## germanium monosulfide (GeS), two-dimensional (2D) nanosheet
LDA results
ionization potential: 4.72 eV

## TiSnTaS6 (P3m1), neutral Ti interstitial, 36-atom cell, from the pure elements
SCAN results
remark: doubtful: it includes the strain energy of another functional's geometry
formation energy: -1.58 eV

## Cs3KPd2Cl8 (Fmmm)
PBEsol results
density: 3.242 g/cm³
mean distance to the nearest neighbour: 2.611 Å
lattice constant a: 8.996 Å
lattice constant b: 14.24 Å
lattice constant c: 14.95 Å
mean distance from Cs to its 8 nearest neighbours: 3.480 Å

## In2GaP3 (P3m1), (11-20) surface plane, 4.1 Å thick
PBEsol results
calculated smallest direct gap: 1.966 eV

## TlAs, slab model of the (110) surface, thickness ~9 Å, P replacing the outermost As atoms
r2SCAN+D3(BJ) results
electron affinity: 4.64 eV

## Ga2PAs (P3m1), (11-20) surface plane, 3.9 Å thick
PBE+D3(BJ) results
ionization potential: 5.66 eV

## GeSi2 (C2/m), neutral vacant Si site (Va_Si) (site 3 of 4), supercell of 72 atoms, under germanium-rich conditions
MACE-MPA-0 (machine-learned potential) results
formation energy: 2.01 eV

## CuAu-type MgIn, (110) surface plane, 14.0 Å thick
PBE results
mean distance to the nearest neighbour: 3.189 Å
distance between the film's outermost nuclei: 11.89 Å
shortest distance between two atoms: 3.173 Å